LAK on r2SCAN geometries run on rutile-phase GeO₂ (space group P42/mnm) with 4.17% of the Ge atoms replaced by W (1.5×10²¹ cm⁻³), periodic array of neutral dopants, at the undoped r2SCAN lattice, site symmetry mmm, no spin-orbit coupling (remark: not checked against measurements; another form is close in energy, and other methods may prefer it) finished: calculated mean energy of the second-lowest majority-spin W d gap level relative to the VBM = 2.83 eV, calculated bottom of the second-lowest majority-spin W d level in the gap (above the valence band edge) = 2.80 eV, calculated top of the second-lowest majority-spin W d level in the gap (above the valence band edge) = 2.87 eV, filling of the second-lowest majority-spin W d level in the gap = 100 %, share on W of the second-lowest majority-spin W d level in the gap = 70 %